Calculated properties

KTiF<sub>4</sub> (P4/mmm) by r2SCAN+U => net spin moment 0.0 μB per atom
Fe<sub>2</sub>ZrF<sub>10</sub> (P-6m2) by r2SCAN meta-GGA => net spin moment 0.0 μB per atom
Ba<sub>7</sub>O<sub>2</sub>(O<sub>2</sub>)<sub>5</sub> (I4/mmm) by r2SCAN meta-GGA => net spin moment 0.0 μB per atom
Pb2HfTiO6 (P4mm) by r2SCANh => net spin moment 0.0 μB per atom
SrIr<sub>3</sub>GaSi (P-6m2) by r2SCAN meta-GGA => net spin moment 0.0 μB per atom
CoBe<sub>3</sub> (Pm-3n) by r2SCAN meta-GGA => net spin moment 0.0 μB per atom
Ba<sub>2</sub>Ni<sub>2</sub>O<sub>5</sub> (I4<sub>1</sub>/amd) by DFT (PBEsol) => net spin moment 0.0 μB per atom
RePt<sub>8</sub>Pb (P4/m) by DFT (PBE) => net spin moment 0.0 μB per atom